rhombohedral Mg2Hg2S3Se (R3m), under biaxial strain of -1% in the (11-20) plane
functional: MACE-MPA-0 (machine-learned potential)
remark: without LO-TO splitting
highest-frequency Γ mode without LO–TO splitting: 339 cm-1

Au2ZnGa2 (P-3m1)
functional: PBEsol
remark: without LO-TO splitting
highest-frequency Γ mode without LO–TO splitting: 204 cm-1

orthorhombic GaS (Pnnm)
functional: PBEsol
remark: without LO-TO splitting
highest-frequency Γ mode without LO–TO splitting: 389 cm-1
experiment: GaS (β, P63/mmc): highest zone-centre phonon = 357.6 cm⁻¹ (298 K, A1g mode, Raman)

orthorhombic Pt2IrZn (Cmmm)
functional: PET-OMat-S (machine-learned potential)
remark: without LO-TO splitting
highest-frequency Γ mode without LO–TO splitting: 194 cm-1

CaPdAl6 (P4/mmm), -2.4% biaxial strain in the (001) plane, other dimensions held
functional: PBEsol
remark: without LO-TO splitting
highest-frequency Γ mode without LO–TO splitting: 432 cm-1

cubic PdCu4Sb (F-43m)
functional: MACE-MPA-0 (machine-learned potential)
remark: without LO-TO splitting
highest-frequency Γ mode without LO–TO splitting: 284 cm-1

cubic ordered NiSn1.25Ge0.75 (P-43m)
functional: r²SCAN
remark: without LO-TO splitting
highest-frequency Γ mode without LO–TO splitting: 218 cm-1

2H-WTe2, +1.6% uniaxial deformation along [0001]
functional: rVV10
remark: without LO-TO splitting
highest-frequency Γ mode without LO–TO splitting: 230 cm-1

Pb8SSe6Te (Cmmm)
functional: PET-OMAD-S (machine-learned potential)
remark: without LO-TO splitting
highest-frequency Γ mode without LO–TO splitting: 168 cm-1

tetragonal MnAu4 (I4/m), lattice parameters set to TiAu4 values
functional: PET-OMat-S (machine-learned potential)
remark: without LO-TO splitting
highest-frequency Γ mode without LO–TO splitting: 152 cm-1

tetragonal CdIn2GeN4 (I-42m)
functional: PBEsol
remark: without LO-TO splitting
highest-frequency Γ mode without LO–TO splitting: 688 cm-1

orthorhombic InGaS3 (Cmc21), -1% uniaxial deformation along [100]
functional: MACE-MPA-0+D3(BJ) (machine-learned potential)
remark: without LO-TO splitting
highest-frequency Γ mode without LO–TO splitting: 371 cm-1

orthorhombic Ti2AgAl3 (Cmmm)
functional: PET-OMat-S (machine-learned potential)
remark: without LO-TO splitting
highest-frequency Γ mode without LO–TO splitting: 329 cm-1

rhombohedral BaCdS2O8 (R-3), lattice parameters set to BaMgS2O8 values
functional: PBEsol
remark: without LO-TO splitting
highest-frequency Γ mode without LO–TO splitting: 1151 cm-1

tetragonal CaIr2SiPb (I4mm)
functional: r²SCAN
remark: without LO-TO splitting
highest-frequency Γ mode without LO–TO splitting: 390 cm-1

cubic PdAl2 (Fm-3m), sheared by +2.25% between the [110] and [001] axes
functional: r²SCAN
remark: without LO-TO splitting
highest-frequency Γ mode without LO–TO splitting: 281 cm-1